DFT results

PW91 run on wurtzite CdSe in P6₃mc finished: softest optical mode frequency at q = 0 (negative if unstable) = 27.81 1/cm
GGA-PBEsol run on monoclinic ordered Sc₀.₅In₀.₅N in C2/m, +2.25% shear strain between [001] and [010] finished: εs = 47
SevenNet-0 (machine-learned potential) run on orthorhombic BaO₆PbSnSr in Pmm2 finished: average volume per atom = 15 Å³/atom
HSE06@PBE run on PtS2 in Fd-3m finished: calculated minimum vertical band gap = 2.095 eV
HSE06@PBE run on Te₂W, two-dimensional structure, +0.75% biaxial strain in its plane (remark: doubtful: the step to a band edge, which was taken from another method's bands, may not hold here) finished: calculated energy gap = 1.5 eV
GGA-PBEsol run on trigonal O₈Si₃Ti in P3m1, +1.5% biaxial strain in the (10-10) plane (remark: doubtful) finished: effective mass of electrons = 4.78 m0
MACE-MPA-0 (machine-learned potential) run on monoclinic ReSe₄Sn in P2/m (remark: doubtful: it includes the strain energy of another functional's geometry) finished: formation energy = -0.2 eV atom⁻¹
GGA-PBEsol run on Ti7C3N4 in I4mm finished: cell parameter a = 2.999 Å, lattice parameter c = 29.74 Å, crystal density = 5.304 g cm⁻³, mean nearest-neighbour distance = 2.110 Å, minimum first-shell coordination distance d_min of Ti = 2.092 Å, maximum distance from Ti to its first-shell neighbors = 2.157 Å